DFT results

Y12Co6Te in Im-3, (110) surface
functional: DFT-r2SCAN
surface energy σ: 1.01 J m-2

orthorhombic NaAl(CO3)(OH)2 (dihydroxyaluminum sodium carbonate) in Imma, no. 74
functional: DFT-r2SCAN
shear modulus: 24 GPa
modulus of elasticity: 65 GPa

tetragonal CdP2 (cadmium diphosphide) in I4_122, no. 98
functional: r2SCAN+rVV10
formation energy from the elements: -0.17 eV/atom

rhombohedral Pb4 Pd3 Y4 in R3, no. 146
functional: DFT-r2SCAN
calculated density: 8.57 g/cm³
formation energy with respect to competing phases: 261 meV atom⁻¹
cohesion energy: 4.17 eV/atom
density of states at the Fermi level: 0.44 per eV per atom